DFT results

| compound | symmetry | case | method | remark | result |
|---|---|---|---|---|---|
| WMo$_7$N$_8$ (tungsten molybdenum nitride) | P3m1 | - | r2SCAN+SOC | - | density of states N(E) averaged over approximately E$_F$ ± 0.4 eV 0.358 states/eV per atom |
| Y$_2$HfZrO$_7$ (yttrium hafnium zirconium oxide) | Cm | - | PBEsol | - | average distance from the Zr site to its 4 nearest neighbors 1.978 Å |
| In8P7As | R3 | - | PBE+D3 | - | cell volume per atom 24.1 Å^3/atom |
| CsCl-type CoAl | - | +2% biaxial strain in the (001) plane | PBE | - | density of states N(E) averaged over approximately E$_F$ ± 0.2 eV 0.484 states/eV per atom; avg. Fermi velocity v$_F$ 2.694 10⁵ m/s; strain energy E$_s$ 9.064 meV/atom; direction-averaged in-plane stress σ$_{ip}$ (positive for tension) 6.130 GPa |
| GePbO$_2$ | P4mm | at 3 GPa | PBE | - | cell volume per atom 15.9 Å^3/atom |
| Cs$_2$LiAlI$_6$ (cesium lithium aluminum iodide) | P4/mmm | - | PET-OMAD-S (machine-learned potential) | - | E$_{form}$ -1.20 eV atom⁻¹ |
| In3GaAl2Sb6 | Cm | -0.8% biaxial strain in the (100) plane | LDA | doubtful: the gap is so narrow that the bands may be crossed or inverted | computed band-gap energy 0.03 eV |
| α-CsPbCl$_3$ | - | - | LDA (VWN) | - | electron band mass 0.25 m0 |
| BaSb$_2$ (barium antimonide) | P2$_1$/m | +2.4% uniaxial strain along [001] | PET-MAD-S 1.6 (machine-learned potential) | doubtful: it relaxed to a cell whose proportions differ from the given one's by over 8% | strain energy E$_s$ 1.728 meV/atom; uniaxial stress (+ tensile, − compressive) 0.638 GPa |
| Al3PAs2 | P3m1 | - | PBEsol | - | polycrystalline transverse sound velocity 3.553 km/s; Debye temperature derived from elastic moduli 419.6 K |
| Mn$_3$IrAl$_3$Sn intermetallic | P$\bar{6}$m2 | - | PBE | - | unit-cell parameter a 5.384 Å; unit-cell edge length c 4.558 Å; density 8.077 g/cm³; mean nearest-neighbour distance 2.647 Å; shortest Ir nearest-neighbour distance 2.693 Å; maximum distance from Ir to its first-shell neighbors 2.748 Å |
| Zr$_2$PO | R$\bar{3}$m | at 7.5 GPa | revPBE | - | avg. Fermi velocity v$_F$ 5.329 10⁵ m/s |